ScMgCrH6 (F-43m), double counting: fixed, bands: r2scan, kelvin: 600
functional: r2SCAN+DMFT at 600 K with a fixed double counting, paramagnetic
DMFT gap in the paramagnetic phase: 0.0 eV
maximum persistent local magnetic moment along one axis in the paramagnetic state (DMFT): 0.99 μ_B
largest single-axis instantaneous local moment from dynamical mean-field theory: 1.85 μ_B

SrLaAl (P2/m)
functional: DFT (r2SCAN)
largest atom-resolved magnetic moment: 0.15 μ_B
μ_0M_s: 0.00 T
absolute value of the spin polarization at EF: 0.00 %
ferromagnetic stabilization energy relative to the lowest competing magnetic order: -22 meV per magnetic atom

Sc4B3Bi (Cmme)
functional: DFT (r2SCAN)
largest atom-resolved magnetic moment: 0.80 μ_B
μ_0M_s: 0.00 T
absolute value of the spin polarization at EF: 1 %
ferromagnetic stabilization energy relative to the lowest competing magnetic order: -82 meV per magnetic atom

Rh5Co3 (P-6m2)
functional: DFT (r2SCAN)
largest atom-resolved magnetic moment: 2.21 μ_B
μ_0M_s: 0.34 T
absolute value of the spin polarization at EF: 10 %
ferromagnetic stabilization energy relative to the lowest competing magnetic order: -18 meV per magnetic atom

CsLiFeCrV2O9 (P21/m)
functional: DFT (r2SCAN)
largest atom-resolved magnetic moment: 3.82 μ_B
μ_0M_s: 0.00 T
ferromagnetic stabilization energy relative to the lowest competing magnetic order: -34 meV per magnetic atom

TiY2BaO6 (Pnma)
functional: DFT (r2SCAN)
net magnetic moment μ: 0.00 μ_B/atom

VAl2O4 (Cmcm)
functional: r2SCAN+U
calculated VBM–CBM gap: 0.68 eV

CaB2C2 (I4/mcm)
functional: r2SCAN+rVV10, harmonic
minimum optical phonon frequency at q = 0 (r2SCAN, imaginary given as negative): 213 1/cm
highest q = 0 phonon frequency from the analytic part of the r2SCAN dynamical matrix: 1300 1/cm
lowest r2SCAN vibrational frequency among modes that double the unit cell (negative for an imaginary mode): 156 1/cm
most negative vibrational frequency with the r2SCAN meta-GGA (0 if all frequencies are real): 0 1/cm
ω_max (r2SCAN): 1316 1/cm
average phonon frequency (r2SCAN): 618 1/cm